With r²SCAN on r²SCAN+rVV10 geometries, we obtain for a surface In atom (bonded to 3 P, and to O of the adsorbate; 0.5 Å below the adsorbate-free surface's top heavy atom) beside intact adsorbed HCOOH on clean InP(110) (adsorption density 0.68 nm⁻²) an In Bader charge (ground state) of 1.02 e and a final-state partial charge on In from Bader analysis, including the charge of the core hole of 1.19 e.